Simulation summary

HISS+SOC predicts that AlCuGa2La [Imm2] (with the lattice vectors of LaPtGa2Al) has a calculated band gap of 0.00 eV.

GFN1-xTB (tight binding) predicts that Co3Si [P63/mmc] (under uniaxial strain of +2.4% in the [0001] direction, other dimensions fixed) (remark: without LO-TO splitting) has an ω_max(Γ) of 366 cm⁻¹.